Simulation summary

gold silicide (Au13Si2) (#2) was studied in r2SCAN, where its plasma frequency equals 4.75 eV, its rms Fermi velocity equals 6.83 ×10⁵ m/s, its resistivity times mean free path equals 16.1 ×10⁻¹⁶ Ω m², its lowest plasma frequency equals 4.52 eV, its highest plasma frequency equals 5.00 eV and its resistivity times mean free path along best axis equals 14.5 ×10⁻¹⁶ Ω m². CsRbNaBP2 (#12) was studied in r²SCAN+rVV10, where its electron mass (at 2° from the normal to the bc plane) equals 0.40 m_e, its electron mass (at 2° from c) equals 0.85 m_e and its electron mass (along b) equals 1.0 m_e. Within r2SCAN, CuInZrSe3 (P21/m) is found to have an energy of formation of -0.95 eV/atom. Within r²SCAN+rVV10, ZrVTe4 (C2/m) is found to have a states at Fermi level with spin-orbit coupling of 0.40 per eV per atom.